GaRhTa (space group P6₃/mmc), spin-orbit: if heavy / the Boltzmann equation for a metal (on r2SCAN's electron-phonon coupling, with PBEsol's spin-orbit correction) / phonon-limited electrical resistivity at room temperature 26.55 μΩ cm / lowest principal value of ρe-ph at room temperature from r2SCAN with any correction for spin-orbit interaction 16.07 μΩ cm / resistivity anisotropy ρ_max/ρ_min (r2SCAN, with any spin-orbit correction) 2.45 / electronic mean free path ℓ at room temperature from r²SCAN, with any spin–orbit coupling correction included 4.5 nm / Drude relaxation time at room temperature (r2SCAN, with any spin-orbit correction) 6.4 fs / r2SCAN resistivity of a square wire of width 8 nm at room temperature, including any spin-orbit correction 18.9 μΩ cm
Al₂MgGeN₄ (space group I4̄2m) / G0W0@r2SCAN, with spin-orbit coupling where it matters, at 300 K / p-type DOS effective mass md* at the G₀W₀ level 4.66 mₑ
yavapaiite-type BaGeP₂O₈ / HSE06 / calculated energy band gap 6.55 eV
AlGa₂InO₆ (space group C2/c) / r2SCAN / net magnetization 0.00 μB/atom
ordered Ga₀.₅Al₀.₅P (space group P4̄m2) / B3LYP / static dielectric constant κ 10.4
Bi₁₀Ca₂O₁₇ (space group P1) / r2SCAN+rVV10 / density ρ 8.38 g/cm3 / energy relative to competing phases 38 meV/atom / cohesive energy Ec 4.29 eV per atom
AgIn2AsS2 (space group I-4m2) / r2SCAN+rVV10 / net magnetization 0.00 μB/atom
NaSr4B3N6 (space group Im-3m) / r2SCAN / net magnetization 0.00 μB/atom